With DFT (r2SCAN), we obtain for Zn$_3$BeS$_4$ (I$\bar{4}$2m, No. 121) (temperature: 300) a lattice thermal conductivity in its best direction at 300 K by the Boltzmann equation in r2SCAN of 19.63 W/(m K), a mean lattice thermal conductivity with one isotope of each element at 300 K by the Boltzmann equation in r2SCAN of 20.04 W/(m K), a share of the heat-carrying phonons' scattering that is by four-phonon collisions at 300 K by the Boltzmann equation in r2SCAN of 9.5 %, a free path beyond which half of the heat is carried at 300 K by the Boltzmann equation in r2SCAN of 244.2 nm, a lattice thermal conductivity along a at 300 K by the Boltzmann equation in r2SCAN of 18.46 W/(m K) and a lattice thermal conductivity along b at 300 K by the Boltzmann equation in r2SCAN of 18.46 W/(m K).
With r²SCAN+rVV10, we obtain for AgIn$_2$PSe$_2$ (I$\bar{4}$m2, No. 119) a lattice thermal conductivity in its best direction at 300 K by the Boltzmann equation in r2SCAN of 1.54 W/(m K) and a rise in the lattice thermal conductivity in r2SCAN with dispersion forces at 300 K with one isotope of each element of 0.4 %.
With DFT (r2SCAN), we obtain for MgMo$_2$O$_4$ (F$\bar{4}$3m, No. 216) (temperature: 300) a lattice thermal conductivity in its best direction at 300 K by the Boltzmann equation in r2SCAN of 11.12 W/(m K), a mean lattice thermal conductivity with one isotope of each element at 300 K by the Boltzmann equation in r2SCAN of 11.46 W/(m K), a share of the heat-carrying phonons' scattering that is by four-phonon collisions at 300 K by the Boltzmann equation in r2SCAN of 3.1 %, a free path beyond which half of the heat is carried at 300 K by the Boltzmann equation in r2SCAN of 85.1 nm, a lattice thermal conductivity along a at 300 K by the Boltzmann equation in r2SCAN of 11.12 W/(m K) and a lattice thermal conductivity along b at 300 K by the Boltzmann equation in r2SCAN of 11.12 W/(m K).
Calculations on Ge$_2$Te$_3$ (C2/m, No. 12) (temperature: 300, grain: 20) with r²SCAN+rVV10 yield a lattice thermal conductivity in its best direction at 300 K by the Boltzmann equation in r2SCAN of 0.69 W/(m K), a mean lattice thermal conductivity with one isotope of each element at 300 K by the Boltzmann equation in r2SCAN of 0.57 W/(m K), a share of the heat-carrying phonons' scattering that is by four-phonon collisions at 300 K by the Boltzmann equation in r2SCAN of 26.1 %, a free path beyond which half of the heat is carried at 300 K by the Boltzmann equation in r2SCAN of 3.9 nm, a lattice thermal conductivity along a at 300 K by the Boltzmann equation in r2SCAN of 0.63 W/(m K) and a lattice thermal conductivity along b at 300 K by the Boltzmann equation in r2SCAN of 0.69 W/(m K).
With r²SCAN+rVV10, we obtain for inverse spinel Zn$_2$SnO$_4$ (Imma, No. 74) a lattice thermal conductivity in its best direction at 300 K by the Boltzmann equation in r2SCAN of 16.35 W/(m K).
Calculations on Zn$_2$SnSiN$_4$ (Pc, No. 7) (temperature: 300) with DFT (r2SCAN) yield a lattice thermal conductivity in its best direction at 300 K by the Boltzmann equation in r2SCAN of 36.89 W/(m K), a mean lattice thermal conductivity with one isotope of each element at 300 K by the Boltzmann equation in r2SCAN of 36.93 W/(m K), a share of the heat-carrying phonons' scattering that is by four-phonon collisions at 300 K by the Boltzmann equation in r2SCAN of 3.8 %, a free path beyond which half of the heat is carried at 300 K by the Boltzmann equation in r2SCAN of 431.3 nm, a lattice thermal conductivity along a at 300 K by the Boltzmann equation in r2SCAN of 34.24 W/(m K) and a lattice thermal conductivity along b at 300 K by the Boltzmann equation in r2SCAN of 34.01 W/(m K).
Calculations on Mg$_4$Nb$_2$O$_9$ (P$\bar{3}$c1, No. 165) with DFT (r2SCAN) yield a lattice thermal conductivity in its best direction at 300 K by the Boltzmann equation in r2SCAN of 7.96 W/(m K).
With DFT (r2SCAN), we obtain for Hf3ZrO8 (I-42m) a lattice thermal conductivity in its best direction at 300 K by the Boltzmann equation in r2SCAN of 3.27 W/(m K).
Calculations on Ge5Te6 (Pm) (temperature: 300) with r²SCAN+rVV10 (remark: without scattering by electrons; metallic, and in good metals electrons carry most of the heat; the lattice part leaves out scattering by electrons, so may be too high) yield a lattice thermal conductivity in its best direction at 300 K by the Boltzmann equation in r2SCAN of 1.86 W/(m K), a mean lattice thermal conductivity with one isotope of each element at 300 K by the Boltzmann equation in r2SCAN of 1.18 W/(m K), a lattice thermal conductivity along a at 300 K by the Boltzmann equation in r2SCAN of 1.27 W/(m K), a lattice thermal conductivity along b at 300 K by the Boltzmann equation in r2SCAN of 1.86 W/(m K) and a lattice thermal conductivity along c at 300 K by the Boltzmann equation in r2SCAN of 0.35 W/(m K).
With r²SCAN+rVV10, we obtain for ZrS$_2$ (P$\bar{3}$m1, No. 164) a lattice thermal conductivity in its best direction at 300 K by the Boltzmann equation in r2SCAN of 16.69 W/(m K).
With DFT (r2SCAN), we obtain for NbCoSn half-Heusler a lattice thermal conductivity in its best direction at 300 K by the Boltzmann equation in r2SCAN of 22.63 W/(m K).
Calculations on brownmillerite Ba$_2$In$_2$O$_5$ with DFT (r2SCAN) yield a lattice thermal conductivity in its best direction at 300 K by the Boltzmann equation in r2SCAN of 2.96 W/(m K).
With DFT (r2SCAN), we obtain for Cd$_3$BeTe$_4$ (I$\bar{4}$2m, No. 121) (temperature: 300) a lattice thermal conductivity in its best direction at 300 K by the Boltzmann equation in r2SCAN of 4.59 W/(m K), a mean lattice thermal conductivity with one isotope of each element at 300 K by the Boltzmann equation in r2SCAN of 4.42 W/(m K), a share of the heat-carrying phonons' scattering that is by four-phonon collisions at 300 K by the Boltzmann equation in r2SCAN of 19.9 %, a free path beyond which half of the heat is carried at 300 K by the Boltzmann equation in r2SCAN of 105.5 nm, a lattice thermal conductivity along a at 300 K by the Boltzmann equation in r2SCAN of 4.59 W/(m K) and a lattice thermal conductivity along b at 300 K by the Boltzmann equation in r2SCAN of 4.59 W/(m K).
Calculations on Cd$_3$TeS$_2$ (Cc, No. 9) with DFT (r2SCAN) yield a lattice thermal conductivity in its best direction at 300 K by the Boltzmann equation in r2SCAN of 4.55 W/(m K).
With DFT (r2SCAN), we obtain for Ca$_6$ThO$_8$ (Fm$\bar{3}$m, No. 225) a lattice thermal conductivity in its best direction at 300 K by the Boltzmann equation in r2SCAN of 4.68 W/(m K).
With r²SCAN+rVV10, we obtain for ilmenite-type MgSnO$_3$ a lattice thermal conductivity in its best direction at 300 K by the Boltzmann equation in r2SCAN of 15.05 W/(m K).
With DFT (r2SCAN), we obtain for defect chalcopyrite HgGa$_2$Te$_4$ (temperature: 300) a lattice thermal conductivity in its best direction at 300 K by the Boltzmann equation in r2SCAN of 1.93 W/(m K), a mean lattice thermal conductivity with one isotope of each element at 300 K by the Boltzmann equation in r2SCAN of 1.93 W/(m K), a share of the heat-carrying phonons' scattering that is by four-phonon collisions at 300 K by the Boltzmann equation in r2SCAN of 14.0 %, a free path beyond which half of the heat is carried at 300 K by the Boltzmann equation in r2SCAN of 87.3 nm, a lattice thermal conductivity along a at 300 K by the Boltzmann equation in r2SCAN of 1.93 W/(m K) and a lattice thermal conductivity along b at 300 K by the Boltzmann equation in r2SCAN of 1.93 W/(m K).
With r²SCAN+rVV10, we obtain for ZrMo2O8 (C2/m) a lattice thermal conductivity in its best direction at 300 K by the Boltzmann equation in r2SCAN of 2.83 W/(m K).
Calculations on Ag$_2$In$_2$TeSe$_3$ (C2, No. 5) with DFT (r2SCAN) yield a lattice thermal conductivity in its best direction at 300 K by the Boltzmann equation in r2SCAN of 1.02 W/(m K).
With DFT (r2SCAN), we obtain for MgZn7O8 (P3m1) a lattice thermal conductivity in its best direction at 300 K by the Boltzmann equation in r2SCAN of 32.10 W/(m K).
Calculations on ordered Mg$_{0.8}$Cd$_{0.2}$Se (I$\bar{4}$, No. 82) (temperature: 300) with r²SCAN+rVV10 yield a lattice thermal conductivity in its best direction at 300 K by the Boltzmann equation in r2SCAN of 7.56 W/(m K), a mean lattice thermal conductivity with one isotope of each element at 300 K by the Boltzmann equation in r2SCAN of 7.46 W/(m K), a share of the heat-carrying phonons' scattering that is by four-phonon collisions at 300 K by the Boltzmann equation in r2SCAN of 13.1 %, a free path beyond which half of the heat is carried at 300 K by the Boltzmann equation in r2SCAN of 139.6 nm, a lattice thermal conductivity along a at 300 K by the Boltzmann equation in r2SCAN of 7.56 W/(m K) and a lattice thermal conductivity along b at 300 K by the Boltzmann equation in r2SCAN of 7.56 W/(m K).
With DFT (r2SCAN), we obtain for ordered ZnSe$_{0.2}$S$_{0.8}$ (I$\bar{4}$, No. 82) (temperature: 300) a lattice thermal conductivity in its best direction at 300 K by the Boltzmann equation in r2SCAN of 23.78 W/(m K), a mean lattice thermal conductivity with one isotope of each element at 300 K by the Boltzmann equation in r2SCAN of 24.64 W/(m K), a share of the heat-carrying phonons' scattering that is by four-phonon collisions at 300 K by the Boltzmann equation in r2SCAN of 15.4 %, a free path beyond which half of the heat is carried at 300 K by the Boltzmann equation in r2SCAN of 249.0 nm, a lattice thermal conductivity along a at 300 K by the Boltzmann equation in r2SCAN of 23.78 W/(m K) and a lattice thermal conductivity along b at 300 K by the Boltzmann equation in r2SCAN of 23.78 W/(m K).
Calculations on Ba$_3$(AsO$_4$)$_2$ (R$\bar{3}$m, No. 166) with DFT (r2SCAN) yield a lattice thermal conductivity in its best direction at 300 K by the Boltzmann equation in r2SCAN of 1.71 W/(m K).
With DFT (r2SCAN), we obtain for Ac2S3 (R-3c) a lattice thermal conductivity in its best direction at 300 K by the Boltzmann equation in r2SCAN of 3.56 W/(m K).
Calculations on Sr$_6$HfO$_8$ (Fm$\bar{3}$m, No. 225) with DFT (r2SCAN) yield a lattice thermal conductivity in its best direction at 300 K by the Boltzmann equation in r2SCAN of 4.83 W/(m K).
Calculations on La4O4SeS2 (Amm2) with DFT (r2SCAN) yield a lattice thermal conductivity in its best direction at 300 K by the Boltzmann equation in r2SCAN of 8.04 W/(m K).
Calculations on CaAl$_2$O$_4$ (P2$_1$/c, No. 14) (temperature: 300) with DFT (r2SCAN) yield a lattice thermal conductivity in its best direction at 300 K by the Boltzmann equation in r2SCAN of 2.92 W/(m K), a share of the heat-carrying phonons' scattering that is by four-phonon collisions at 300 K by the Boltzmann equation in r2SCAN of 11.9 % and a free path beyond which half of the heat is carried at 300 K by the Boltzmann equation in r2SCAN of 16.3 nm.
With DFT (r2SCAN), we obtain for Cd$_3$Te$_2$S (Cc, No. 9) (temperature: 300) a lattice thermal conductivity in its best direction at 300 K by the Boltzmann equation in r2SCAN of 3.80 W/(m K), a mean lattice thermal conductivity with one isotope of each element at 300 K by the Boltzmann equation in r2SCAN of 3.61 W/(m K), a share of the heat-carrying phonons' scattering that is by four-phonon collisions at 300 K by the Boltzmann equation in r2SCAN of 21.1 %, a free path beyond which half of the heat is carried at 300 K by the Boltzmann equation in r2SCAN of 173.4 nm, a lattice thermal conductivity along a at 300 K by the Boltzmann equation in r2SCAN of 3.64 W/(m K) and a lattice thermal conductivity along b at 300 K by the Boltzmann equation in r2SCAN of 3.42 W/(m K).
With DFT (r2SCAN), we obtain for antiperovskite Li$_3$OBr (Pm$\bar{3}$m, No. 221) a lattice thermal conductivity in its best direction at 300 K by the Boltzmann equation in r2SCAN of 5.11 W/(m K).
Calculations on CdV2O6 (Pbcn) with DFT (r2SCAN) yield a lattice thermal conductivity in its best direction at 300 K by the Boltzmann equation in r2SCAN of 4.25 W/(m K).
Calculations on CaSiO3 (P21/c) with DFT (r2SCAN) yield a lattice thermal conductivity in its best direction at 300 K by the Boltzmann equation in r2SCAN of 2.29 W/(m K).
With DFT (r2SCAN), we obtain for γ-Ge3N4 (Fd-3m) a lattice thermal conductivity in its best direction at 300 K by the Boltzmann equation in r2SCAN of 51.81 W/(m K).